At the PBEsol on HSE06 geometries level, a complex of C replacing O and Ti replacing In in bixbyite In$_2$O$_3$ (charge +2, spin 1/2, on the In site with 6 O at a mean 2.19 Å, about C1 symmetry, nucleus: In with 5 O at 2.13 to 2.22 Å and 1 C at 2.46 Å, 2.46 Å from the atom with the most spin) (remark: the isotropic part lacks core polarization) shows an isotropic ¹¹⁵In hyperfine coupling a of 333 MHz and an axial ¹¹⁵In hyperfine coupling b (A∥ = a + 2b) of 25.8 MHz.
According to PBEsol on HSE06 geometries, interstitial H in zinc-blende InP (space group F-43m) (charge 0, spin 1/2, about C3v symmetry, nucleus: In with 3 P at 2.58 Å, with the most spin) (remark: this charge is never the stable one; the isotropic part lacks core polarization) has an isotropic ¹¹⁵In hyperfine coupling a of 3116 MHz and an axial ¹¹⁵In hyperfine coupling b (A∥ = a + 2b) of 91.1 MHz.
According to PBEsol on HSE06 geometries, a complex of Sn replacing In and an In vacancy in InGaZnO$_4$ (space group P2/m) (Ga and Zn ordered in rows, charge -1, spin 1/2, on the In site with 6 O at a mean 2.19 Å and the In site with 6 O at a mean 2.19 Å, about C1 symmetry, nucleus: In with 6 O at 2.11 to 2.27 Å, 3.98 Å from the atom with the most spin) (remark: the isotropic part lacks core polarization) has an isotropic ¹¹⁵In hyperfine coupling a of -13.1 MHz and an axial ¹¹⁵In hyperfine coupling b (A∥ = a + 2b) of 0.12 MHz.
At the HSE06 hybrid DFT level, In on Hf's site next to N on O's site in monoclinic HfO2 (space group P21/c) (charge -1, spin 1/2, on the O site with 3 Hf at a mean 2.08 Å, about C1 symmetry, nucleus: In with 1 N at 2.11 Å and 5 O at 2.11 to 2.26 Å, part of the defect, 2.11 Å from the atom with the most spin) (remark: this charge is never the stable one; the isotropic part lacks core polarization) shows an isotropic ¹¹⁵In hyperfine coupling a of -220 MHz and an axial ¹¹⁵In hyperfine coupling b (A∥ = a + 2b) of 4.07 MHz.